Computed values

1. TlGdMo2O8 [P-3m1]: DFT (r2SCAN) mean Bader basin volume (Tl) 29.6 Å³, mean Bader basin volume (Gd) 15.0 Å³, mean Bader basin volume (Mo) 11.5 Å³, mean Bader basin volume (O) 19.4 Å³
2. CdNa₂OTe [P4/mmm]: DFT (r2SCAN) mean Bader basin volume (Na) 8.5 Å³, mean Bader basin volume (Cd) 19.2 Å³, mean Bader basin volume (O) 16.1 Å³, mean Bader basin volume (Te) 44.3 Å³
3. Br₃Cs₃Ge₂I₄ [Immm]: r2SCAN+rVV10 mean Bader basin volume (Cs) 40.2 Å³, mean Bader basin volume (Ge) 17.9 Å³, mean Bader basin volume (I) 50.9 Å³, mean Bader basin volume (Br) 37.5 Å³
4. CrB₂ (chromium boride) [P6₃/mmc]: DFT (r2SCAN) mean Bader basin volume (Cr) 8.4 Å³, mean Bader basin volume (B) 7.4 Å³
5. SrLa₂SnN (strontium lanthanum tin nitride) [P4/mmm]: r2SCAN+rVV10 mean Bader basin volume (Sr) 19.3 Å³, mean Bader basin volume (La) 24.9 Å³, mean Bader basin volume (Sn) 48.6 Å³, mean Bader basin volume (N) 16.2 Å³
6. CuNiSSe [R3m]: DFT (r2SCAN) mean Bader basin volume (Cu) 13.1 Å³, mean Bader basin volume (Ni) 13.0 Å³, mean Bader basin volume (Se) 24.6 Å³, mean Bader basin volume (S) 22.0 Å³
7. intermetallic Ba₅Ga₂Sn [I4/mcm]: DFT (r2SCAN) mean Bader basin volume (Ba) 36.1 Å³, mean Bader basin volume (Ga) 42.4 Å³, mean Bader basin volume (Sn) 65.8 Å³
8. Mn₅O₂₂P₆ [P2₁/c]: r2SCAN+U mean Bader basin volume (Mn) 8.7 Å³, mean Bader basin volume (P) 2.8 Å³, mean Bader basin volume (O) 15.7 Å³
9. YMg₂Sb₂ (yttrium magnesium antimonide) [P-3m1]: r2SCAN+rVV10 mean Bader basin volume (Y) 18.5 Å³, mean Bader basin volume (Mg) 7.3 Å³, mean Bader basin volume (Sb) 50.5 Å³
10. AsC₃Hf₄ [P6₃/mmc]: DFT (r2SCAN) mean Bader basin volume (Hf) 11.8 Å³, mean Bader basin volume (C) 14.4 Å³, mean Bader basin volume (As) 22.4 Å³
11. AlN (aluminum nitride) [F-43m]: DFT (r2SCAN) mean Bader basin volume (Al) 3.8 Å³, mean Bader basin volume (N) 17.1 Å³
12. Ba2PtHfO6 [Fm-3m]: DFT (r2SCAN) mean Bader basin volume (Ba) 21.2 Å³, mean Bader basin volume (Pt) 12.0 Å³, mean Bader basin volume (Hf) 9.7 Å³, mean Bader basin volume (O) 12.2 Å³
13. FeO₇P₂ [P2₁/m]: r2SCAN+U mean Bader basin volume (Fe) 7.3 Å³, mean Bader basin volume (P) 2.8 Å³, mean Bader basin volume (O) 16.5 Å³
14. SrCoRhP₂ (strontium cobalt rhodium phosphide) [I-4m2]: DFT (r2SCAN) mean Bader basin volume (Sr) 18.4 Å³, mean Bader basin volume (Co) 12.1 Å³, mean Bader basin volume (Rh) 17.2 Å³, mean Bader basin volume (P) 20.4 Å³
15. intermetallic Zr₄NbIn₃ [I4/mcm]: DFT (r2SCAN) mean Bader basin volume (Zr) 18.4 Å³, mean Bader basin volume (Nb) 20.5 Å³, mean Bader basin volume (In) 27.3 Å³
16. Cl₂H₈N₂O₂Pt [P2₁/m]: r2SCAN+rVV10 mean Bader basin volume (N) 13.2 Å³, mean Bader basin volume (H) 2.7 Å³, mean Bader basin volume (Pt) 13.3 Å³, mean Bader basin volume (O) 16.1 Å³, mean Bader basin volume (Cl) 30.4 Å³
17. HO₅STm [P2₁/c]: DFT (r2SCAN) mean Bader basin volume (Tm) 12.0 Å³, mean Bader basin volume (H) 2.3 Å³, mean Bader basin volume (S) 3.3 Å³, mean Bader basin volume (O) 13.5 Å³
18. Ta₂Fe₅GaB₂ (tantalum iron gallium boride) [P4/mbm]: DFT (r2SCAN) mean Bader basin volume (Ta) 12.8 Å³, mean Bader basin volume (Fe) 11.1 Å³, mean Bader basin volume (Ga) 12.8 Å³, mean Bader basin volume (B) 8.3 Å³
19. intermetallic La₄PtAl₁₂ [Im-3m]: DFT (r2SCAN) mean Bader basin volume (La) 22.4 Å³, mean Bader basin volume (Pt) 36.3 Å³, mean Bader basin volume (Al) 19.0 Å³
20. Na2Pb2Ge2O7 [P-3]: DFT (r2SCAN) mean Bader basin volume (Na) 8.7 Å³, mean Bader basin volume (Pb) 24.8 Å³, mean Bader basin volume (Ge) 8.0 Å³, mean Bader basin volume (O) 16.5 Å³
21. Tl₃Y₂BiS₆ (thallium yttrium bismuth sulfide) [C2/m]: r2SCAN+rVV10 mean Bader basin volume (Tl) 29.5 Å³, mean Bader basin volume (Y) 14.6 Å³, mean Bader basin volume (Bi) 21.7 Å³, mean Bader basin volume (S) 29.0 Å³
22. VCoAs (vanadium cobalt arsenide) [P-62m]: DFT (r2SCAN) mean Bader basin volume (V) 10.3 Å³, mean Bader basin volume (Co) 11.6 Å³, mean Bader basin volume (As) 16.9 Å³
23. Y3Ag5Al6 [Immm]: DFT (r2SCAN) mean Bader basin volume (Y) 16.4 Å³, mean Bader basin volume (Ag) 27.0 Å³, mean Bader basin volume (Al) 14.7 Å³
24. Ga₂S₃ (gallium sulfide) [Cmc2₁]: r2SCAN+rVV10 mean Bader basin volume (Ga) 11.4 Å³, mean Bader basin volume (S) 25.7 Å³
25. TlHg2Cl4 [P1]: r2SCAN+rVV10 mean Bader basin volume (Tl) 30.0 Å³, mean Bader basin volume (Hg) 23.9 Å³, mean Bader basin volume (Cl) 29.6 Å³
26. intermetallic Hf₃Mn₂Fe₇ [R-3m]: DFT (r2SCAN) mean Bader basin volume (Hf) 14.5 Å³, mean Bader basin volume (Mn) 13.7 Å³, mean Bader basin volume (Fe) 14.1 Å³
27. intermetallic BaAuGa₂Sn [Imm2]: DFT (r2SCAN) mean Bader basin volume (Ba) 26.5 Å³, mean Bader basin volume (Au) 28.0 Å³, mean Bader basin volume (Ga) 21.0 Å³, mean Bader basin volume (Sn) 25.9 Å³
28. C₅H₆AgN₃O₂ [Fdd2]: r2SCAN+rVV10 mean Bader basin volume (Ag) 23.5 Å³, mean Bader basin volume (C) 7.7 Å³, mean Bader basin volume (O) 15.6 Å³, mean Bader basin volume (N) 13.4 Å³, mean Bader basin volume (H) 5.7 Å³
29. ScAuSi (scandium gold silicide) [P2₁/m]: DFT (r2SCAN) mean Bader basin volume (Sc) 11.1 Å³, mean Bader basin volume (Au) 22.7 Å³, mean Bader basin volume (Si) 18.1 Å³
30. ZrAg2Zn9 [R-3m]: DFT (r2SCAN) mean Bader basin volume (Zr) 16.6 Å³, mean Bader basin volume (Ag) 19.0 Å³, mean Bader basin volume (Zn) 14.2 Å³
31. intermetallic Zr₂Rh₃Cu₄ [C2/m]: DFT (r2SCAN) mean Bader basin volume (Zr) 12.4 Å³, mean Bader basin volume (Rh) 17.6 Å³, mean Bader basin volume (Cu) 13.0 Å³
32. Sr2CuGe2 [C2/m]: DFT (r2SCAN) mean Bader basin volume (Sr) 20.5 Å³, mean Bader basin volume (Cu) 21.5 Å³, mean Bader basin volume (Ge) 32.2 Å³